Compound & Space group & Case & Method & Result \\
\hline
AgCl$_{4}$Li$_{3}$ & #160 & +1% equibiaxial strain in (0001) & DFT (r2SCAN) & strain energy E$_{s}$ 0.491 meV/atom; mean in-plane stress σ$_{∥}$ (positive = tensile) 0.357 GPa \\
rock-salt CaO & #225 & ε_[110] = -3%, uniaxial & PET-OMat-S+D3(BJ) (machine-learned potential) & strain energy E$_{s}$ 7.288 meV/atom; tension-positive uniaxial stress -5.751 GPa \\
Al$_{3}$InN$_{4}$ & #6 & -2% equibiaxial strain in (010) & PET-OMAD-S (machine-learned potential) & strain energy E$_{s}$ 10.24 meV/atom; mean in-plane stress σ$_{∥}$ (positive = tensile) -6.941 GPa \\
Al$_{2}$AsO$_{8}$P & #65 & shear strain of +3.6% between the [001] and [100] directions & DFT (LDA) & strain energy E$_{s}$ 8.149 meV/atom; shearing stress 8.654 GPa \\
ReO3-type O$_{3}$W & - & +3.6% equibiaxial strain in (111) & DFT-PBEsol & strain energy E$_{s}$ 32.02 meV/atom; mean in-plane stress σ$_{∥}$ (positive = tensile) 10.44 GPa \\
HgZn3S3Te & R3m & +0.8% uniaxial strain along [1-100] & Stillinger-Weber (force field) & strain energy E$_{s}$ 0.353 meV/atom; tension-positive uniaxial stress 0.655 GPa \\
Cs2KRbCa4Sb4 & I4mm & -1% uniaxial strain along [100] & DFT (r2SCAN) & strain energy E$_{s}$ 0.429 meV/atom; tension-positive uniaxial stress -0.329 GPa \\
ScGaAl2N4 & Cm & -3% uniaxial strain along [001], other dimensions held & SevenNet-l3i5+D3(BJ) (machine-learned potential) & strain energy E$_{s}$ 9.599 meV/atom; tension-positive uniaxial stress -8.922 GPa \\
LaTaO4 & Cmc21 & -3.6% biaxial strain in the (010) plane, other dimensions held & PET-MAD-S 1.6 (machine-learned potential) & strain energy E$_{s}$ 53.85 meV/atom; mean in-plane stress σ$_{∥}$ (positive = tensile) -19.23 GPa \\
Mg$_{2}$S$_{5}$Zn$_{3}$ & #160 & shear strain of +2.25% between the [1$\bar{1}$00] and [11$\bar{2}$0] directions & CHGNet 0.3.0 (machine-learned potential) & strain energy E$_{s}$ 0.555 meV/atom; shearing stress 0.389 GPa \\
cubic BN & - & ε_[001] = -1.2%, uniaxial & DFT-PBEsol & strain energy E$_{s}$ 2.152 meV/atom; tension-positive uniaxial stress -8.690 GPa \\
CN & #58 & ε_[010] = -0.5%, uniaxial & DFT (r2SCAN) & strain energy E$_{s}$ 0.233 meV/atom; tension-positive uniaxial stress -2.447 GPa \\
3R-S$_{2}$W & - & shear strain of +3.6% between the [11$\bar{2}$0] and [1$\bar{1}$00] directions & r2SCAN+D3(BJ) & strain energy E$_{s}$ 7.190 meV/atom; shearing stress 3.558 GPa \\
Rb2AuCuSe2 & C2/m & -1% uniaxial strain along [100] & PET-MAD-S 1.6 (machine-learned potential) & strain energy E$_{s}$ 0.293 meV/atom; tension-positive uniaxial stress -0.272 GPa \\
IrKS$_{2}$ & #160 & ε_[0001] = +1.5%, uniaxial & DFT-PBEsol & strain energy E$_{s}$ 0.972 meV/atom; tension-positive uniaxial stress 1.220 GPa \\
CdZnSnSe4 & I-4 & -1% biaxial strain in the (001) plane & mBEEF & strain energy E$_{s}$ 1.150 meV/atom; mean in-plane stress σ$_{∥}$ (positive = tensile) -0.545 GPa \\